DFT results

Q: What does RPA@r²SCAN give for TaWN in P4/nmm?
A: The E_form is -0.78 eV per atom.

Task: estimate the optB88-vdW result for TaWMoCo5 in Amm2 (remark: doubtful: it includes the strain energy of another functional's geometry).
Answer: E_form -0.04 eV per atom

Task: estimate the HSE06 hybrid DFT result for Co1 Ge1 Y1 in P6₃/mmc (remark: doubtful: it includes the strain energy of another functional's geometry).
Answer: E_form -0.37 eV per atom

Task: estimate the r2SCAN meta-GGA result for Al1 Ba1 La1 O4 in I4mm.
Answer: E_form -3.40 eV per atom

Task: estimate the MACE-MPA-0+D3(BJ) (machine-learned potential) result for Cd1 Te3 Zn2 in Cmc2₁.
Answer: E_form -0.37 eV per atom

Q: What does r2SCAN meta-GGA give for Ta2RuCo3 in R-3m?
A: The E_form is -0.06 eV per atom.

Q: What does PET-OMat-S (machine-learned potential) give for InBiS2 in C2/m?
A: The E_form is -0.39 eV per atom.

Experiment gives BaMoO4 (I41/a) a formation enthalpy of -373.8 kcal/mol, or -2.702 eV/atom (298 K).
Q: What does DFT (PBEsol) give for tetragonal BaMoO₄?
A: The E_form is -2.64 eV per atom.